Simulation summary

HCOO adsorbed on Mo(110) precovered with 2.3 (Cp) per nm² (1.75 nm² cell) was studied in rev-vdW-DF2, where its shortest O–Mo bond length between adsorbate and surface equals 2.15 Å, its shortest C–Mo bond length between adsorbate and surface equals 2.29 Å, its d(O–C) in the adsorbate equals 1.37 Å and its d(C–H) in the adsorbate equals 1.10 Å.